Crystal	System	Method	Nearest-neighbour Mo–Ga distance, charge state +2 [Å]	Nearest-neighbour Mo–Ga distance, charge state +1 [Å]	Nearest-neighbour Mo–Ga distance, charge state 0 [Å]
cubic gallium antimonide	Mo_i defect	HSE06 hybrid DFT	2.65	2.60	2.60